(110)-oriented Mo<sub>3</sub>GeSi<sub>5</sub> surface (No. 44), t<sub>film</sub> = 12.2 Å
functional: HSE06
workfunction: 4.53 eV

(0001)-oriented AgAl surface (No. 176), t<sub>film</sub> = 9.4 Å
functional: SCAN+rVV10
workfunction: 4.39 eV

V7W2Mo2 (C2/m), (100) surface, 5.4 Å film
functional: r²SCAN
workfunction: 3.52 eV

(100)-oriented W<sub>2</sub>IrRh surface (No. 139), t<sub>film</sub> = 5.8 Å
functional: HSE06
workfunction: 4.63 eV

(110)-oriented La<sub>2</sub>CoPtGe<sub>4</sub> surface (No. 38), t<sub>film</sub> = 7.6 Å
functional: r²SCAN
remark: doubtful
workfunction: 3.71 eV

(110)-oriented ordered Hf<sub>0.5</sub>Zr<sub>0.5</sub>Ga surface (No. 109), t<sub>film</sub> = 6.8 Å
functional: LDA
workfunction: 4.62 eV

(001)-oriented BaRh<sub>4</sub>Sn<sub>6</sub> surface (No. 121), t<sub>film</sub> = 9.6 Å
functional: HSE06
workfunction: 4.33 eV

(110)-oriented Au<sub>3</sub>InSb<sub>2</sub> surface (No. 139), t<sub>film</sub> = 5.6 Å
functional: vdW-DF
workfunction: 4.45 eV

(001)-oriented LaZr<sub>2</sub>Sn surface (No. 63), t<sub>film</sub> = 6.6 Å
functional: AM05
workfunction: 2.70 eV

(110)-oriented ruthenium monoboride surface (No. 109), t<sub>film</sub> = 7.0 Å
functional: WC
workfunction: 4.36 eV

RuCo2Ag (P3m1), (11-20) surface, 6.6 Å film
functional: HSE06
workfunction: 4.17 eV

(110)-oriented Mg<sub>4</sub>La<sub>2</sub>PtAg surface (No. 38), t<sub>film</sub> = 3.9 Å
functional: HSE06
workfunction: 2.87 eV

(10-11)-oriented Ti<sub>4</sub>C surface (No. 166), t<sub>film</sub> = 7.7 Å
functional: r²SCAN+D3(BJ)-ATM
workfunction: 3.18 eV

(010)-oriented Sc<sub>2</sub>MnFeCGe<sub>2</sub> surface (No. 8), t<sub>film</sub> = 3.7 Å
functional: GGA-PBEsol
workfunction: 4.25 eV

(10-10)-oriented GaBiTe<sub>2</sub> surface (No. 166), t<sub>film</sub> = 3.8 Å
functional: r²SCAN
workfunction: 4.72 eV

(110)-oriented CoPtCuAl<sub>5</sub> surface (No. 99), t<sub>film</sub> = 8.0 Å
functional: r²SCAN
workfunction: 4.72 eV

(110)-oriented Hf<sub>3</sub>Au<sub>5</sub> surface (No. 123), t<sub>film</sub> = 12.4 Å
functional: LDA
workfunction: 4.41 eV

Ru<sub>2</sub>Co<sub>2</sub>NiSi<sub>10</sub>, slab model of the (110) surface, thickness t ≈ 9 Å (ordered-cell indices), Ir substitution at the outermost Co sites
functional: r²SCAN
workfunction: 4.91 eV

NbMo<sub>4</sub>SSe<sub>9</sub>, neutral antisite niobium on the molybdenum sublattice (Nb<sub>Mo</sub>) (next to 6 Se) in a sheet, 30-atom supercell
functional: HSE06
remark: doubtful
workfunction: 5.80 eV

AuIn (Cmcm), (001) surface, 12.8 Å film
functional: OFR2
workfunction: 4.29 eV

(100)-oriented MgTiIrPt surface (No. 119), t<sub>film</sub> = 10.3 Å
functional: r²SCAN
workfunction: 4.48 eV

Pt5AgZn6 (Cmmm), (010) surface, 12.0 Å film
functional: GGA-PBEsol
workfunction: 4.89 eV

(110)-oriented WMn<sub>2</sub>Ga surface (No. 123), t<sub>film</sub> = 6.3 Å
functional: GGA-PBEsol
workfunction: 4.86 eV

(100)-oriented Au<sub>6</sub>Sn<sub>3</sub>Bi surface (No. 36), t<sub>film</sub> = 9.3 Å
functional: HSE06
workfunction: 4.18 eV

(010)-oriented Sc<sub>2</sub>Ni<sub>2</sub>Si surface (No. 15), t<sub>film</sub> = 5.0 Å
functional: HSE06
workfunction: 3.68 eV

(001)-oriented Sr<sub>2</sub>Pb surface (No. 62), t<sub>film</sub> = 20.2 Å
functional: LDA
workfunction: 1.81 eV

(100)-oriented SrScPd<sub>2</sub>Al surface (No. 119), t<sub>film</sub> = 8.5 Å
functional: r²SCAN
workfunction: 3.31 eV

(100)-oriented La<sub>3</sub>Zn<sub>2</sub>Ga surface (No. 65), t<sub>film</sub> = 7.8 Å
functional: GGA-PBEsol
workfunction: 3.19 eV

Hf2CuGe2 (C2/m), (100) surface, 8.9 Å film
functional: GGA-PBEsol
workfunction: 4.13 eV

ZrSnSe<sub>4</sub> (No. 12), freestanding sheet, number of layers: 2
functional: LDA
workfunction: 6.10 eV

(100)-oriented Ta<sub>8</sub>Pt surface (No. 139), t<sub>film</sub> = 4.8 Å
functional: GGA-PBEsol
workfunction: 3.80 eV

(010)-oriented Fe<sub>3</sub>CoNi<sub>6</sub> surface (No. 11), t<sub>film</sub> = 4.0 Å
functional: WC
workfunction: 4.73 eV